DFT results

Within DFT (r2SCAN), Y5Ge3 (space group P63/mcm) (remark: metallic, and in good metals electrons carry most of the heat) is found to have an electronic thermal conductivity from the Wiedemann–Franz law at 300 K of 5.9 W/mK, a K/μ of 1.34, a longitudinal sound velocity of 5.20 km/s, a transverse wave speed cT of 3.18 km/s, an average acoustic velocity of 3.51 km/s, a T_Debye of 357 K and a κL,min of 0.75 W/mK. Measurements on it find a Debye temperature of 175 K (characteristic temperature).

Within DFT (r2SCAN), MgAgSn (space group F-43m) (remark: metallic, and in good metals electrons carry most of the heat) is found to have an electronic thermal conductivity from the Wiedemann–Franz law at 300 K of 95 W/mK, a K/μ of 2.58, a longitudinal sound velocity of 4.00 km/s, a transverse wave speed cT of 2.02 km/s, an average acoustic velocity of 2.26 km/s, a T_Debye of 238 K and a κL,min of 0.56 W/mK.

Within DFT (r2SCAN), Cu2NiAl (space group P4/mmm) (remark: metallic, and in good metals electrons carry most of the heat) is found to have an electronic thermal conductivity from the Wiedemann–Franz law at 300 K of 110 W/mK, a K/μ of 2.83, a longitudinal sound velocity of 5.72 km/s, a transverse wave speed cT of 2.80 km/s, an average acoustic velocity of 3.15 km/s, a T_Debye of 414 K and a κL,min of 1.2 W/mK.

SrLa2AlO (space group P4/mmm) was studied in r²SCAN+rVV10 (remark: metallic, and in good metals electrons carry most of the heat), where its electronic contribution to the thermal conductivity (WF law, PBEsol, 300 K) equals 23 W/mK, its K/μ equals 1.53, its longitudinal sound velocity equals 4.74 km/s, its transverse wave speed cT equals 2.80 km/s, its average acoustic velocity equals 3.10 km/s, its T_Debye equals 313 K and its κL,min equals 0.66 W/mK.

Within DFT (r2SCAN), CuAl2-type FeGe2 (remark: metallic, and in good metals electrons carry most of the heat) is found to have an electronic contribution to the thermal conductivity (WF law, PBEsol, 300 K) of 16 W/mK, a K/μ of 1.33, a longitudinal sound velocity of 5.50 km/s, a transverse wave speed cT of 3.37 km/s, an average acoustic velocity of 3.72 km/s, a T_Debye of 456 K and a κL,min of 1.2 W/mK.

Within DFT (r2SCAN), Ti3N (space group R-3c) (remark: metallic, and in good metals electrons carry most of the heat) is found to have an electronic thermal conductivity from the Wiedemann–Franz law at 300 K of 9.0 W/mK, a K/μ of 1.90, a longitudinal sound velocity of 7.73 km/s, a transverse wave speed cT of 4.30 km/s, an average acoustic velocity of 4.79 km/s, a T_Debye of 595 K and a κL,min of 1.6 W/mK.

Within DFT (r2SCAN), Sc2SbSe (space group P-6m2) (remark: metallic, and in good metals electrons carry most of the heat) is found to have an electronic thermal conductivity from the Wiedemann–Franz law at 300 K of 28 W/mK, a K/μ of 1.61, a longitudinal sound velocity of 5.16 km/s, a transverse wave speed cT of 3.01 km/s, an average acoustic velocity of 3.34 km/s, a T_Debye of 347 K and a κL,min of 0.76 W/mK.

Within DFT (r2SCAN), Sc6Sn2N (space group Fm-3m) (remark: metallic, and in good metals electrons carry most of the heat) is found to have an electronic thermal conductivity from the Wiedemann–Franz law at 300 K of 11 W/mK, a K/μ of 1.98, a longitudinal sound velocity of 5.51 km/s, a transverse wave speed cT of 3.03 km/s, an average acoustic velocity of 3.37 km/s, a T_Debye of 369 K and a κL,min of 0.87 W/mK.

MoRh5 (space group P-62m) was studied in DFT (r2SCAN) (remark: metallic, and in good metals electrons carry most of the heat), where its electronic thermal conductivity from the Wiedemann–Franz law at 300 K equals 43 W/mK, its K/μ equals 2.28, its longitudinal sound velocity equals 6.17 km/s, its transverse wave speed cT equals 3.25 km/s, its average acoustic velocity equals 3.63 km/s, its T_Debye equals 449 K and its κL,min equals 1.2 W/mK.

VGe2 (space group I4/mmm) was studied in DFT (r2SCAN) (remark: metallic, and in good metals electrons carry most of the heat), where its electronic thermal conductivity from the Wiedemann–Franz law at 300 K equals 52 W/mK, its K/μ equals 1.26, its longitudinal sound velocity equals 6.31 km/s, its transverse wave speed cT equals 3.92 km/s, its average acoustic velocity equals 4.32 km/s, its T_Debye equals 527 K and its κL,min equals 1.3 W/mK.

Within DFT (r2SCAN), LaZnSi (space group P-6m2) (remark: metallic, and in good metals electrons carry most of the heat) is found to have an electronic thermal conductivity from the Wiedemann–Franz law at 300 K of 11 W/mK, a K/μ of 1.30, a longitudinal sound velocity of 5.38 km/s, a transverse wave speed cT of 3.32 km/s, an average acoustic velocity of 3.66 km/s, a T_Debye of 385 K and a κL,min of 0.84 W/mK.

Within DFT (r2SCAN), TiRh4Al3 (space group P4/mmm) (remark: metallic, and in good metals electrons carry most of the heat) is found to have an electronic contribution to the thermal conductivity (WF law, PBEsol, 300 K) of 39 W/mK, a K/μ of 2.90, a longitudinal sound velocity of 6.15 km/s, a transverse wave speed cT of 2.99 km/s, an average acoustic velocity of 3.35 km/s, a T_Debye of 418 K and a κL,min of 1.2 W/mK.

Within DFT (r2SCAN), Pd2Si (space group I4/mmm) (remark: metallic, and in good metals electrons carry most of the heat) is found to have an electronic thermal conductivity from the Wiedemann–Franz law at 300 K of 120 W/mK, a K/μ of 3.90, a longitudinal sound velocity of 5.20 km/s, a transverse wave speed cT of 2.27 km/s, an average acoustic velocity of 2.57 km/s, a T_Debye of 308 K and a κL,min of 0.88 W/mK. When Pd2Si (P-62m) is measured, the Debye temperature is 337 K (calorimetric, low-temperature specific heat).

Within DFT (r2SCAN), Zr3RhIrIn3 (space group P-6) (remark: metallic, and in good metals electrons carry most of the heat) is found to have an electronic thermal conductivity from the Wiedemann–Franz law at 300 K of 25 W/mK, a K/μ of 2.15, a longitudinal sound velocity of 4.74 km/s, a transverse wave speed cT of 2.54 km/s, an average acoustic velocity of 2.84 km/s, a T_Debye of 310 K and a κL,min of 0.74 W/mK.

Co2Ga2Ge (space group P-3m1) was studied in DFT (r2SCAN) (remark: metallic, and in good metals electrons carry most of the heat), where its electronic thermal conductivity from the Wiedemann–Franz law at 300 K equals 56 W/mK, its K/μ equals 2.01, its longitudinal sound velocity equals 5.75 km/s, its transverse wave speed cT equals 3.15 km/s, its average acoustic velocity equals 3.51 km/s, its T_Debye equals 441 K and its κL,min equals 1.2 W/mK.

Sc3Zn3N (space group Fd-3m) was studied in DFT (r2SCAN) (remark: metallic, and in good metals electrons carry most of the heat), where its electronic thermal conductivity from the Wiedemann–Franz law at 300 K equals 7.5 W/mK, its K/μ equals 1.33, its longitudinal sound velocity equals 6.50 km/s, its transverse wave speed cT equals 3.99 km/s, its average acoustic velocity equals 4.40 km/s, its T_Debye equals 526 K and its κL,min equals 1.3 W/mK.

Within DFT (r2SCAN), Sc8As4PS3 (space group R-3m) (remark: metallic, and in good metals electrons carry most of the heat) is found to have an electronic thermal conductivity from the Wiedemann–Franz law at 300 K of 43 W/mK, a K/μ of 1.43, a longitudinal sound velocity of 6.64 km/s, a transverse wave speed cT of 3.99 km/s, an average acoustic velocity of 4.41 km/s, a T_Debye of 490 K and a κL,min of 1.1 W/mK.

Within DFT (r2SCAN), Ta2W3Mo4 (space group P-3m1) (remark: metallic, and in good metals electrons carry most of the heat) is found to have an electronic thermal conductivity from the Wiedemann–Franz law at 300 K of 110 W/mK, a K/μ of 2.19, a longitudinal sound velocity of 5.47 km/s, a transverse wave speed cT of 2.92 km/s, an average acoustic velocity of 3.26 km/s, a T_Debye of 384 K and a κL,min of 0.98 W/mK.

Within DFT (r2SCAN), TiNbGa6 (space group P4/mmm) (remark: metallic, and in good metals electrons carry most of the heat) is found to have an electronic thermal conductivity from the Wiedemann–Franz law at 300 K of 45 W/mK, a K/μ of 1.32, a longitudinal sound velocity of 5.80 km/s, a transverse wave speed cT of 3.56 km/s, an average acoustic velocity of 3.93 km/s, a T_Debye of 469 K and a κL,min of 1.2 W/mK.

Sc2AlN (space group P63/mmc) was studied in DFT (r2SCAN) (remark: metallic, and in good metals electrons carry most of the heat), where its electronic thermal conductivity from the Wiedemann–Franz law at 300 K equals 21 W/mK, its K/μ equals 1.36, its longitudinal sound velocity equals 8.16 km/s, its transverse wave speed cT equals 4.97 km/s, its average acoustic velocity equals 5.49 km/s, its T_Debye equals 647 K and its κL,min equals 1.6 W/mK.

Within DFT (r2SCAN), Ba2In3Sn (space group Cm) (remark: metallic, and in good metals electrons carry most of the heat) is found to have an electronic thermal conductivity from the Wiedemann–Franz law at 300 K of 6.1 W/mK, a K/μ of 1.82, a longitudinal sound velocity of 3.05 km/s, a transverse wave speed cT of 1.72 km/s, an average acoustic velocity of 1.91 km/s, a T_Debye of 177 K and a κL,min of 0.35 W/mK.

SrTiPt (space group P4/nmm) was studied in DFT (r2SCAN) (remark: metallic, and in good metals electrons carry most of the heat), where its electronic thermal conductivity from the Wiedemann–Franz law at 300 K equals 22 W/mK, its K/μ equals 2.11, its longitudinal sound velocity equals 3.43 km/s, its transverse wave speed cT equals 1.85 km/s, its average acoustic velocity equals 2.06 km/s, its T_Debye equals 210 K and its κL,min equals 0.46 W/mK.

Within DFT (r2SCAN), YPd5Ge (space group P4/mmm) (remark: metallic, and in good metals electrons carry most of the heat) is found to have an electronic thermal conductivity from the Wiedemann–Franz law at 300 K of 120 W/mK, a K/μ of 2.58, a longitudinal sound velocity of 4.77 km/s, a transverse wave speed cT of 2.41 km/s, an average acoustic velocity of 2.70 km/s, a T_Debye of 314 K and a κL,min of 0.81 W/mK.

YNiRh (space group Imma) was studied in DFT (r2SCAN) (remark: metallic, and in good metals electrons carry most of the heat), where its electronic thermal conductivity from the Wiedemann–Franz law at 300 K equals 25 W/mK, its K/μ equals 2.90, its longitudinal sound velocity equals 5.03 km/s, its transverse wave speed cT equals 2.45 km/s, its average acoustic velocity equals 2.75 km/s, its T_Debye equals 323 K and its κL,min equals 0.86 W/mK.

Sr2In3Sn (space group Cm) was studied in DFT (r2SCAN) (remark: metallic, and in good metals electrons carry most of the heat), where its electronic thermal conductivity from the Wiedemann–Franz law at 300 K equals 9.8 W/mK, its K/μ equals 1.95, its longitudinal sound velocity equals 3.35 km/s, its transverse wave speed cT equals 1.85 km/s, its average acoustic velocity equals 2.06 km/s, its T_Debye equals 197 K and its κL,min equals 0.40 W/mK.

Within DFT (r2SCAN), WMn2B4 (space group Immm) (remark: metallic, and in good metals electrons carry most of the heat) is found to have an electronic contribution to the thermal conductivity (WF law, PBEsol, 300 K) of 61 W/mK, a K/μ of 1.30, a longitudinal sound velocity of 7.69 km/s, a transverse wave speed cT of 4.74 km/s, an average acoustic velocity of 5.23 km/s, a T_Debye of 761 K and a κL,min of 2.3 W/mK.

Within DFT (r2SCAN), CaNiGa6 (space group P4/mmm) (remark: metallic, and in good metals electrons carry most of the heat) is found to have an electronic thermal conductivity from the Wiedemann–Franz law at 300 K of 52 W/mK, a K/μ of 2.13, a longitudinal sound velocity of 4.61 km/s, a transverse wave speed cT of 2.48 km/s, an average acoustic velocity of 2.76 km/s, a T_Debye of 316 K and a κL,min of 0.79 W/mK.

Within DFT (r2SCAN), Hf2Ti3N4 (space group P-3m1) (remark: metallic, and in good metals electrons carry most of the heat) is found to have an electronic contribution to the thermal conductivity (WF law, PBEsol, 300 K) of 17 W/mK, a K/μ of 1.69, a longitudinal sound velocity of 6.95 km/s, a transverse wave speed cT of 3.99 km/s, an average acoustic velocity of 4.44 km/s, a T_Debye of 586 K and a κL,min of 1.6 W/mK.

Ca3Ni4Si4 (space group I-43m) was studied in DFT (r2SCAN) (remark: metallic, and in good metals electrons carry most of the heat), where its electronic thermal conductivity from the Wiedemann–Franz law at 300 K equals 20 W/mK, its K/μ equals 1.90, its longitudinal sound velocity equals 6.46 km/s, its transverse wave speed cT equals 3.59 km/s, its average acoustic velocity equals 4.00 km/s, its T_Debye equals 467 K and its κL,min equals 1.2 W/mK.

Within DFT (r2SCAN), ErAu3 (space group Pmmn) (remark: metallic, and in good metals electrons carry most of the heat) is found to have an electronic thermal conductivity from the Wiedemann–Franz law at 300 K of 48 W/mK, a K/μ of 3.64, a longitudinal sound velocity of 3.18 km/s, a transverse wave speed cT of 1.42 km/s, an average acoustic velocity of 1.61 km/s, a T_Debye of 178 K and a κL,min of 0.47 W/mK.

Within DFT (r2SCAN), ThPtGa (space group P-62m) (remark: metallic, and in good metals electrons carry most of the heat) is found to have an electronic thermal conductivity from the Wiedemann–Franz law at 300 K of 17 W/mK, a K/μ of 2.62, a longitudinal sound velocity of 3.88 km/s, a transverse wave speed cT of 1.95 km/s, an average acoustic velocity of 2.19 km/s, a T_Debye of 235 K and a κL,min of 0.56 W/mK.

TiTa3Nb4 (space group P4/mmm) was studied in DFT (r2SCAN) (remark: metallic, and in good metals electrons carry most of the heat), where its electronic contribution to the thermal conductivity (WF law, PBEsol, 300 K) equals 25 W/mK, its K/μ equals 4.37, its longitudinal sound velocity equals 4.45 km/s, its transverse wave speed cT equals 1.86 km/s, its average acoustic velocity equals 2.11 km/s, its T_Debye equals 240 K and its κL,min equals 0.66 W/mK.